Simulation summary

| crystal | space group | case | theory | remark | result |
|---|---|---|---|---|---|
| Hf1 Ni1 Se4 | P2, no. 3 | - | r²SCAN+rVV10 | - | calculated min. direct gap 0.44 eV |
| iron(II) molybdate (FeMoO4) | P2/c, no. 13 | - | r²SCAN+U | - | modulus of rigidity 43 GPa; Young's modulus 118 GPa |
| Mn3 Pt1 | P-4m2, no. 115 | - | DFT (r2SCAN) | - | μ₀M (noncollinearity allowed) 0.00 T; EFM − E_min (minimum over collinear and non-collinear orders) 267 meV per magnetic atom |
| Mg1 Mo2 N4 | R-3m, no. 166 | - | hybrid DFT (HSE06) | - | calculated min. direct gap 2.16 eV |
| As2 Cd1 Ge2 Mg1 P2 | C2, no. 5 | - | r²SCAN+rVV10 | - | magnetic moment per atom 0.00 μB per atom |
| LaBiSbO6 | P-31c | - | r²SCAN+rVV10 | the magnetic order is undecided | magnetic moment per atom 0.11 μB per atom |
| Ba3Pb4Ge2 | P-3m1 | (10-13) surface | DFT (r2SCAN) | - | electron work function 3.35 eV |
| Ni2 Rh3 Th1 | P6/mmm, no. 191 | - | DFT (r2SCAN) | - | volumetric mass density 11.57 g/cm^3; decomposition energy (negative if stable) 11 meV/atom; cohesive energy 5.74 eV per atom; density of states at the Fermi energy 0.87 per eV per atom |